Computed values

InSnSb (P63mc), +2.4% uniaxial strain along [0001] by r²SCAN => unit-cell parameter a 4.280 Å, c-axis length 11.44 Å, crystallographic density D_x 6.500 g/cc, avg. NN distance r_NN 3.041 Å, minimum distance from In to its nearest neighbors 3.142 Å, longest In–X distance (X = first-shell neighbor) 3.240 Å
InGa2AsSb2 (P3m1), (10-10) biaxial strain, ε = -3% by HSE => energy relative to the unstrained structure 17.68 meV per atom, half-trace of the in-plane stress tensor (compression negative) -3.415 GPa